DFT results

| formula | case | theory | remark | result |
|---|---|---|---|---|
| amorphous InGaO_x (In/Ga = 1/5) | nearest metal to an H on metal at an O vacancy holding two H (charge +2) | r²SCAN | such values missed their lab check; a learned potential made the glass; some sites include a lasting rearrangement of the glass | size of the quadrupole coupling C_Q of ⁷¹Ga (mean over 9 sites where that is Ga) 20.7 MHz; size of the quadrupole coupling C_Q of ⁷¹Ga (lowest of 9 sites where that is Ga) 6.7 MHz; size of the quadrupole coupling C_Q of ⁷¹Ga (highest of 9 sites where that is Ga) 39.5 MHz; scatter (1σ) of the size of the quadrupole coupling C_Q of ⁷¹Ga (over 9 sites where that is Ga) 9.8 MHz; size of the quadrupole coupling C_Q of ⁷¹Ga (mean over the 4 sites where it's bonded to 3 O and 1 H) 14.7 MHz; size of the quadrupole coupling C_Q of ⁷¹Ga (mean over the 5 sites where it's bonded to 4 O and 1 H) 25.6 MHz |
| non-crystalline In–Ga–Zn oxide with [In]:[Ga]:[Zn] = 3:1:2 | metal with a share of the trapped electrons at interstitial H (charge -1; with two electrons trapped on metals) | LAK on r²SCAN geometries | such values missed their lab check; a learned potential made the glass; most sites may ionize in a larger cell; some sites include a lasting rearrangement of the glass; most sites are probably less stable than at charge +1 | size of the quadrupole coupling C_Q of ⁷¹Ga (mean over 7 sites where that is Ga) 20.4 MHz; size of the quadrupole coupling C_Q of ⁷¹Ga (lowest of 7 sites where that is Ga) 11.5 MHz; size of the quadrupole coupling C_Q of ⁷¹Ga (highest of 7 sites where that is Ga) 30.0 MHz; scatter (1σ) of the size of the quadrupole coupling C_Q of ⁷¹Ga (over 7 sites where that is Ga) 6.9 MHz |